interstitial H in amorphous In-Ga-Sn-O with an In:Ga:Sn atomic ratio of 4:1:1; HSE06 (remark: a learned potential made the glass; probably too shallow; leaves out levels buried in the valence band); standard deviation over sites of the occupied Kohn-Sham level of H, charge -1 0.20 eV